Computed values

| Formula | Space group | Case | Functional | Remark | Result | lab value |
|---|---|---|---|---|---|---|
| BeSnPBi | Cc, monoclinic | - | HSE | - | volume per atom 24.4 Å^3/atom | - |
| MgRh2 | - | (10-10) film, thickness ≈ 13 Å, Cd substituted for the outermost Mg | HSE | - | computed energy gap 0.00 eV | - |
| Rh3InPbS2 | R-3m, rhombohedral | neutral Pb vacancy, 28-site supercell | HSE | - | DOS within ~0.4 eV of E_F 0.291 states/eV per atom | - |
| TiAgAl2 | P4mm, tetragonal | - | GGA-PBEsol | - | Debye characteristic temperature from elastic data 331.1 K | - |
| FePd3 | R-3m, rhombohedral | - | r²SCAN | - | net magnetization 1.02 μB/atom | FePd3 (Cu3Au type, Pm-3m): saturation moment per atom = 1.1 μB (polycrystal, atomically ordered, extrapolated to 0 K, magnetisation) |
| ScRuPtSn | I-4m2, tetragonal | (1 0 0)-oriented surface, 10.7 Å thin film | r²SCAN | - | DOS within ~0.2 eV of E_F 0.479 states/eV per atom | - |
| EuGaGe | P63/mmc, hexagonal | - | r²SCAN | - | DOS within ~0.4 eV of E_F 1.700 states/eV per atom; spin polarization near E_F 85.11 %; max. atomic spin moment m_s 6.877 μB | - |
| CaPtAuAl2 | P4/nmm, tetragonal | - | MVS | - | DOS within ~0.2 eV of E_F 0.485 states/eV per atom | - |
| Ta2NbP3 | - | (10-10) film, thickness ≈ 10 Å, indexed as {11-20} in the underlying hexagonal cell, W substituted for the outermost Ta | mBEEF | - | DOS within ~0.2 eV of E_F 0.587 states/eV per atom | - |
| CdHg2Se2Te | Cmc21, orthorhombic | (1 0 0)-oriented surface, 19.8 Å thin film | HSE | doubtful: it includes the strain energy of another functional's geometry | E_surf 0.12 J m⁻² | - |
| Sc3MnCu2Pb3 | Amm2, orthorhombic | - | GGA-PBEsol | - | DOS within ~0.4 eV of E_F 0.598 states/eV per atom; spin polarization near E_F -41.39 %; max. atomic spin moment m_s 3.537 μB | - |
| Sc2SbTe | P63/mmc | (11-20) surface, 10.2 Å film | HSE12s | - | DOS within ~0.2 eV of E_F 0.460 states/eV per atom | - |
| ordered Sn0.25Ge0.6875Si0.0625 | P3m1, trigonal | - | HSE03 | - | DOS within ~0.4 eV of E_F 0.101 states/eV per atom | - |
| ordered Zr0.625Ti0.375N | P4/mmm, tetragonal | P on the N site (site 2 of 5), 12.5% P-doped | rMS-RPBEl | - | DOS within ~0.4 eV of E_F 0.415 states/eV per atom | - |
| M-type LuTaO4 | - | Ca on the Ta site, 1 of 4 replaced | r²SCAN | - | computed largest spacing between adjacent energy levels near the Fermi level 3.296 eV; computed electronic gap between occupied and empty levels 0.000 eV | - |
| L21 TiCu2Al | - | W on the Cu site, 1 of 16 replaced | DFT-LDA | - | DOS within ~0.4 eV of E_F 0.461 states/eV per atom | - |
| Y2C3N6 | P-1, triclinic | Ir on the Y site, 1 of 6 replaced | r²SCAN | - | substitution energy E_sub 8.96 eV | - |
| GaAl2P3 | P31m, trigonal | Ge on the Ga site, 1 of 6 replaced | PET-MAD-S 1.6 (machine-learned potential) | - | substitution energy E_sub 0.93 eV | - |
| Rb3LaCl6 | C2/m | (010) surface, 8.0 Å film | GGA-PBEsol | - | VBM depth below vacuum 6.67 eV | - |
| YScZr6Cu4 | I4mm | - | HSE | - | DOS within ~0.4 eV of E_F 0.683 states/eV per atom; Voigt–Reuss–Hill shear modulus 44.63 GPa; aggregate Young's modulus Y (VRH) 115.4 GPa; Hill-averaged Poisson ratio 0.292; longitudinal wave velocity of the polycrystalline aggregate 4.862 km/s; transverse acoustic velocity v_T in polycrystalline form 2.633 km/s | - |
| MgInBi | F-43m, cubic | - | r²SCAN | - | ΔH_f -0.10 eV atom⁻¹ | - |
| ZrNbW4 | F-43m, cubic | neutral Nb antisite on the W site, 24-atom supercell, referenced to the pure elements | r²SCAN | - | ΔE_f 0.03 eV | - |
| CaAg2In | Fm-3m, cubic | (1 1 0)-oriented surface, 7.3 Å thin film | HSEsol | doubtful: it includes the strain energy of another functional's geometry | E_surf 0.79 J m⁻² | - |
| BaSe3 | Pc, monoclinic | neutral Se vacancy (site 2 of 3), Se-rich case, periodic cell with 32 atoms | HSE | doubtful: it includes the strain energy of another functional's geometry | ΔE_f 0.42 eV | - |
| CaIr2B2 | Fddd, orthorhombic | (0 1 0)-oriented surface, 6.9 Å thin film | r²SCAN | - | E_surf 2.01 J m⁻² | - |
| Sr3Fe2O4Cl2 | I4/mmm, tetragonal | neutral Fe vacancy, 33-site supercell | r²SCAN | - | DOS within ~0.4 eV of E_F 0.139 states/eV per atom; spin polarization near E_F -9.92 %; total spin magnetic moment of the cell 18.63 μB; max. atomic spin moment m_s 3.389 μB | - |
| WGe2 | I4/mmm, tetragonal | Ti on the W site, 1 of 9 replaced | GGA-PBEsol | - | DOS within ~0.4 eV of E_F 0.304 states/eV per atom | - |
| Ga2Al3AsSb4 | Cm, monoclinic | - | PET-OMat-S (machine-learned potential) | without LO-TO splitting | maximum zone-center phonon frequency (no LO-TO splitting) 329 1/cm | - |
| ZrTiCoGe | Pmc21, orthorhombic | - | GGA-PBEsol | - | DOS within ~0.4 eV of E_F 0.906 states/eV per atom | - |
| Rb2TiCl4Br2 | I4/mmm, tetragonal | (1 0 0)-oriented surface, 10.7 Å thin film | GGA-PBEsol | - | VBM depth below vacuum 6.67 eV | - |
| Ti4TaRu5 | P4/mmm, tetragonal | (1 0 1)-oriented surface, 12.0 Å thin film | HISS | doubtful | DOS within ~0.2 eV of E_F 0.294 states/eV per atom | - |
| GaAl7As8 | Amm2 | neutral As-on-Al antisite (site 1 of 4), 64-atom cell, from the pure elements | r2SCAN+D3(BJ) | doubtful: it includes the strain energy of another functional's geometry | ΔE_f 2.70 eV | - |